1. Mg2Zn3S5 [I-4m2], (100) surface, 3.9 Å film: DFT (PBEsol) theoretical band gap 3.0 eV
2. VTa2Si2 [P4/mbm], (100) facet, 9.7-Å-thick slab: DFT (PBEsol) electron work function 4.5 eV
3. CuPtFe [Imm2], (110) facet, 8.6-Å-thick slab: r2SCAN meta-GGA average nearest-neighbor distance 2.589 Å, height difference between the highest and lowest nuclei in the film 6.556 Å, closest atom–atom distance 2.579 Å
4. Al2CuPtRu2 [Cmmm], (010) facet, 12.6-Å-thick slab: r²SCAN+D3(BJ)-ATM+SOC electron work function 4.9 eV
5. ZrCaLi2As4 [P4mm]: DFT (PBEsol) DOS within ~0.4 eV of E_F 0.272 states/eV per atom
6. Ba2GeBi5 [I4mm], neutral vacant Bi site (VBi) (5-fold site), vs. pure elements, 32 atoms/cell: HSE06 hybrid DFT (remark: doubtful: it includes the strain energy of another functional's geometry) ΔE_f 0.4 eV
7. Ti3La4O12 [R-3], Ag substituting for Ti (AgTi) (site 2 of 2), substitution level 1/6: r2SCAN meta-GGA cell spin magnetic moment 1 Bohr magnetons, maximum spin magnetic moment on a single atom 0.432 Bohr magnetons
8. Ni2Pd [P-3m1]: PET-OMat-S (machine-learned potential) (remark: without LO-TO splitting) highest optical phonon frequency at Γ 282 cm-1
9. Zr6B2CS3 [C2/m]: DFT (PBEsol) lowest optical phonon frequency at Γ (imaginary shown as negative) 118.0 cm-1
10. Ag2Pt3 [P-3m1]: PET-MAD-S 1.6 (machine-learned potential) formation energy from the elements 0.0 eV atom⁻¹
11. BiGaPt2Hf2 [I-42d]: HSE06 hybrid DFT mass density 13.53 g/cm³, average nearest-neighbor distance 2.674 Å, lattice parameter a 6.323 Å, c 12.59 Å, average distance between Hf and its 10 nearest neighbours 2.989 Å
12. NiAu [P4/nmm]: EAM (force field) (remark: doubtful: it relaxed to a cell whose proportions differ from the given one's by over 8%) volume per atom 14 Å^3/atom